Simulation summary

LAK on r2SCAN geometries gives an O atom (bonded to 3 In at 2.08 to 2.14 Å) in amorphous In-Ga mixed oxide with a molar In-to-Ga ratio of 2:1 (quenched, defect-free, sample ID 4) (remark: such values missed their lab check; a learned potential made the glass) a quadrupole coupling C_Q of ¹⁷O of 2.07 MHz.